At the r²SCAN level, orthorhombic Sn$_{6}$CuLa$_{2}$ [Amm2] shows an atomic volume of 27.1 Å^3/atom. At the HSE level, CaAg2S2 [P-3m1] shows an atomic volume of 20.9 Å^3/atom. According to HISS, tetragonal RuBaP [P4/nmm] has an atomic volume of 27.0 Å^3/atom. At the r²SCAN level, tetragonal HgAgRbSe$_{2}$ [I$\bar{4}$m2] shows an atomic volume of 27.8 Å^3/atom. At the MACE-MPA-0 (machine-learned potential) level, trigonal InAgAu$_{2}$Sb [P3m1] (remark: doubtful: it relaxed to a cell whose proportions differ from the given one's by over 8%) shows an atomic volume of 23.2 Å^3/atom. According to r²SCAN, tetragonal ZnRu$_{5}$Ta$_{4}$ [P4/mmm] has an atomic volume of 15.3 Å^3/atom. At the PET-OMat-S (machine-learned potential) level, tetragonal Cu$_{12}$Nb$_{2}$Ti [I4/m] shows an atomic volume of 13.0 Å^3/atom. At the HSE level, orthorhombic Al$_{2}$In$_{3}$N$_{2}$P$_{3}$ [Imm2] shows an atomic volume of 18.9 Å^3/atom.